Computed values

crystal, system, method, ²⁵Mg quadrupolar coupling constant CQ [MHz], electric field gradient asymmetry parameter, integrated spin magnetization in the atom's Voronoi volume [electrons], Ns↑ − Ns↓ in the atom's PAW sphere [electrons], site-projected net spin of p character (PAW sphere) [electrons], d-projected spin magnetization within the atom's PAW sphere [electrons]
MgO, "pair made of an oxygen vacancy and a titanium atom occupying a magnesium lattice site (VO–TiMg), charge 0, spin 1, about C4v symmetry, nucleus: Mg with 5 O at 2.09 to 2.12 Å, 2.9 Å from the atom with the most spin, mean of 4 alike", HSE, -1.01, 0.13, 0.038, 0.001, 0.003, 0.002